Simulation summary

DFT (LDA) gives a TiO₂/SnO₂ superlattice (rutile phase, (110) stacking) (1 and 3 cation planes in turn, stress-free) (remark: not checked against measurements) an excess energy over the rutile end members, 0.25 TiO₂ + 0.75 SnO₂ of 70.6 meV per formula unit.